Computed values

| Compound | Space group | Case | observed | Functional | Remark | Result |
|---|---|---|---|---|---|---|
| Mo9W2Nb | Immm | - | - | hybrid DFT (HSE06) | - | DOS near EF (about ±0.4 eV) 0.430 states/eV per atom |
| ZrV2N3 | R32 | - | - | SCAN+rVV10 | - | DOS near EF (about ±0.4 eV) 0.453 states/eV per atom |
| InCdTi10 | C2/m | uniaxial [100] strain of -1% | - | DFT-PBEsol | - | DOS near EF (about ±0.4 eV) 1.326 states/eV per atom; ΔE vs. the undeformed cell 0.357 meV atom⁻¹; applied uniaxial stress (σ > 0 for tension) -0.535 GPa |
| NiFe | C2/m | - | Fe0.5Ni0.5 (alloy, Fm-3m): ordered moment = 2.6 μB (for Fe, neutron diffraction and magnetometry) | hybrid DFT (HSE06) | doubtful: it relaxed to a cell whose proportions differ from the given one's by over 8% | DOS near EF (about ±0.4 eV) 0.295 states/eV per atom; spin polarization near the Fermi level -27.96 %; maximum spin magnetic moment on a single atom 3.429 Bohr magnetons |